DFT results

* Sc2ZrCo (space group Cmcm): r²SCAN (remark: metallic, and in good metals electrons carry most of the heat) bulk over shear modulus 2.58, longitudinal sound speed 4.90 km/s, transverse sound speed 2.48 km/s, mean sound speed 2.78 km/s, Debye temperature 304 K, minimum lattice thermal conductivity 0.74 W/(m K)
* Sn3F8 (space group P21/c): r²SCAN+rVV10 bulk over shear modulus 1.78, longitudinal sound speed 3.32 km/s, transverse sound speed 1.88 km/s, mean sound speed 2.09 km/s, Debye temperature 252 K, minimum lattice thermal conductivity 0.65 W/(m K)
* GdMnGe2O7 (space group Cmme): r²SCAN+U bulk over shear modulus 2.09, longitudinal sound speed 6.32 km/s, transverse sound speed 3.42 km/s, mean sound speed 3.81 km/s, Debye temperature 503 K, minimum lattice thermal conductivity 1.4 W/(m K)
* monoclinic W$_2$Co$_3$Pt$_4$ (space group C2/m): r²SCAN (remark: metallic, and in good metals electrons carry most of the heat) bulk over shear modulus 2.24, longitudinal sound speed 4.89 km/s, transverse sound speed 2.59 km/s, mean sound speed 2.89 km/s, Debye temperature 358 K, minimum lattice thermal conductivity 0.97 W/(m K)
* Sc3Rh7P4 (space group C2/m): r²SCAN (remark: metallic, and in good metals electrons carry most of the heat) bulk over shear modulus 2.34, longitudinal sound speed 6.20 km/s, transverse sound speed 3.23 km/s, mean sound speed 3.62 km/s, Debye temperature 440 K, minimum lattice thermal conductivity 1.2 W/(m K)
* monoclinic C$_8$H$_{10}$N$_2$O$_3$ (space group Cc): r²SCAN+rVV10 bulk over shear modulus 2.47, longitudinal sound speed 3.58 km/s, transverse sound speed 1.84 km/s, mean sound speed 2.06 km/s, Debye temperature 293 K, minimum lattice thermal conductivity 0.93 W/(m K)
* tetragonal CaY$_2$SnC (space group P4/mmm): r²SCAN (remark: metallic, and in good metals electrons carry most of the heat) bulk over shear modulus 1.16, longitudinal sound speed 5.75 km/s, transverse sound speed 3.64 km/s, mean sound speed 4.00 km/s, Debye temperature 414 K, minimum lattice thermal conductivity 0.88 W/(m K)
* tetragonal Ca$_2$Pd$_3$ZnGe$_4$ (space group P$\bar{4}$m2): r²SCAN (remark: metallic, and in good metals electrons carry most of the heat) bulk over shear modulus 3.54, longitudinal sound speed 4.37 km/s, transverse sound speed 1.98 km/s, mean sound speed 2.24 km/s, Debye temperature 250 K, minimum lattice thermal conductivity 0.66 W/(m K)
* AgSeF6 (space group Fm-3m): r²SCAN (remark: metallic, and in good metals electrons carry most of the heat) bulk over shear modulus 3.89, longitudinal sound speed 4.39 km/s, transverse sound speed 1.92 km/s, mean sound speed 2.17 km/s, Debye temperature 248 K, minimum lattice thermal conductivity 0.67 W/(m K)
* tetragonal Ti$_5$Ru$_4$Au (space group P4/mmm): r²SCAN (remark: metallic, and in good metals electrons carry most of the heat) bulk over shear modulus 2.30, longitudinal sound speed 5.92 km/s, transverse sound speed 3.10 km/s, mean sound speed 3.47 km/s, Debye temperature 419 K, minimum lattice thermal conductivity 1.1 W/(m K)
* Ag2NiGeS4 (space group P1): r²SCAN bulk over shear modulus 3.75, longitudinal sound speed 4.30 km/s, transverse sound speed 1.91 km/s, mean sound speed 2.15 km/s, Debye temperature 233 K, minimum lattice thermal conductivity 0.60 W/(m K)
* monoclinic Cu$_2$HfSe$_2$S (space group C2/m): r²SCAN bulk over shear modulus 2.18, longitudinal sound speed 3.67 km/s, transverse sound speed 1.96 km/s, mean sound speed 2.19 km/s, Debye temperature 239 K, minimum lattice thermal conductivity 0.57 W/(m K)
* delafossite AgCrO$_2$ (space group R$\bar{3}$m): r²SCAN+U bulk over shear modulus 3.27, longitudinal sound speed 5.87 km/s, transverse sound speed 2.74 km/s, mean sound speed 3.08 km/s, Debye temperature 401 K, minimum lattice thermal conductivity 1.2 W/(m K)
* trigonal Bi$_4$SiSe$_7$ (space group P$\bar{3}$m1): r²SCAN+rVV10 bulk over shear modulus 1.58, longitudinal sound speed 3.05 km/s, transverse sound speed 1.79 km/s, mean sound speed 1.98 km/s, Debye temperature 195 K, minimum lattice thermal conductivity 0.40 W/(m K)
* monoclinic C$_{14}$H$_{14}$N$_4$O$_4$Zn (space group Cc): r²SCAN+rVV10 bulk over shear modulus 3.58, longitudinal sound speed 3.56 km/s, transverse sound speed 1.61 km/s, mean sound speed 1.81 km/s, Debye temperature 249 K, minimum lattice thermal conductivity 0.81 W/(m K)
* tetragonal ScTi$_2$Ni$_3$ (space group P4/mmm): r²SCAN (remark: metallic, and in good metals electrons carry most of the heat) bulk over shear modulus 2.79, longitudinal sound speed 5.90 km/s, transverse sound speed 2.91 km/s, mean sound speed 3.27 km/s, Debye temperature 401 K, minimum lattice thermal conductivity 1.1 W/(m K)
* rhombohedral Ba$_2$Co$_9$O$_{14}$ (space group R$\bar{3}$): r²SCAN+U bulk over shear modulus 2.84, longitudinal sound speed 6.06 km/s, transverse sound speed 2.97 km/s, mean sound speed 3.34 km/s, Debye temperature 448 K, minimum lattice thermal conductivity 1.4 W/(m K)
* monoclinic TeSeO$_4$ (space group Cc): r²SCAN bulk over shear modulus 1.57, longitudinal sound speed 3.70 km/s, transverse sound speed 2.17 km/s, mean sound speed 2.41 km/s, Debye temperature 286 K, minimum lattice thermal conductivity 0.71 W/(m K)
* BaAg5In (space group I-4m2): r²SCAN (remark: metallic, and in good metals electrons carry most of the heat) bulk over shear modulus 3.24, longitudinal sound speed 3.26 km/s, transverse sound speed 1.53 km/s, mean sound speed 1.72 km/s, Debye temperature 183 K, minimum lattice thermal conductivity 0.45 W/(m K)
* MgAl2S4 (space group Fd-3m): r²SCAN bulk over shear modulus 2.20, longitudinal sound speed 7.35 km/s, transverse sound speed 3.91 km/s, mean sound speed 4.37 km/s, Debye temperature 489 K, minimum lattice thermal conductivity 1.2 W/(m K)
* monoclinic LaBiO$_3$ (space group C2/c): r²SCAN bulk over shear modulus 2.39, longitudinal sound speed 3.36 km/s, transverse sound speed 1.74 km/s, mean sound speed 1.95 km/s, Debye temperature 217 K, minimum lattice thermal conductivity 0.53 W/(m K)
* monoclinic Ni$_3$Rh$_4$Ir (space group C2/m): r²SCAN (remark: metallic, and in good metals electrons carry most of the heat) bulk over shear modulus 2.00, longitudinal sound speed 5.77 km/s, transverse sound speed 3.16 km/s, mean sound speed 3.52 km/s, Debye temperature 448 K, minimum lattice thermal conductivity 1.2 W/(m K)
* orthorhombic ScRhGe (space group Pnma): r²SCAN (remark: metallic, and in good metals electrons carry most of the heat) bulk over shear modulus 2.21, longitudinal sound speed 5.66 km/s, transverse sound speed 3.01 km/s, mean sound speed 3.36 km/s, Debye temperature 392 K, minimum lattice thermal conductivity 1.0 W/(m K)
* orthorhombic La$_2$InAl$_5$ (space group Amm2): r²SCAN (remark: metallic, and in good metals electrons carry most of the heat) bulk over shear modulus 1.63, longitudinal sound speed 4.95 km/s, transverse sound speed 2.88 km/s, mean sound speed 3.19 km/s, Debye temperature 333 K, minimum lattice thermal conductivity 0.73 W/(m K)